Task: estimate the evGW0@PBEsol result for ZnHF (Pmn21, #31).
Answer: theoretical direct band gap 5.225 eV and median optical transition energy 8.893 eV

Q: What does rVV10 give for C2H12F6N6Ti (C2/m, #12) (+2.4% (001) biaxial strain, out-of-plane dimension fixed)?
A: The theoretical direct band gap is 2.783 eV.